DFT results

When TiCp2(NH) adsorbed on N/Ti-terminated TiN(100) is calculated with r2SCAN+rVV10//rev-vdW-DF2 (remark: the same calculation in rev-vdW-DF2 missed its lab check), the formation energy (against Ti(s), CH4(g), NH3(g) and H2(g)) is 9.14 eV.